First-principles data

NbNi (P4/mmm) by PET-OMat-S (machine-learned potential) -> minimum optical phonon frequency ω_min at the Γ point (imaginary modes negative) 177.9 cm^-1
Ru3RhAl4 (P4/mmm) by MACE-MPA-0 (machine-learned potential) -> minimum optical phonon frequency ω_min at the Γ point (imaginary modes negative) 95.60 cm^-1
Cd2HgZn2Se5 (R3m) by MACE-MPA-0 (machine-learned potential) -> minimum optical phonon frequency ω_min at the Γ point (imaginary modes negative) 20.63 cm^-1
Mg3Sc4Cu (P4/mmm) by MACE-MPA-0 (machine-learned potential) -> minimum optical phonon frequency ω_min at the Γ point (imaginary modes negative) 63.33 cm^-1
TiMoAl2 (Imm2) by DFT (PBEsol) -> minimum optical phonon frequency ω_min at the Γ point (imaginary modes negative) 147.8 cm^-1
V2NbTa2C5 (I4/mmm) by PET-OMat-S (machine-learned potential) -> minimum optical phonon frequency ω_min at the Γ point (imaginary modes negative) 94.71 cm^-1
Hg2Zn3Se3Te2 (R3m) by DFT (PBEsol) -> minimum optical phonon frequency ω_min at the Γ point (imaginary modes negative) 18.78 cm^-1
Ag2SbTe2Se (Cmc2_1) by DFT (PBEsol) -> minimum optical phonon frequency ω_min at the Γ point (imaginary modes negative) 18.64 cm^-1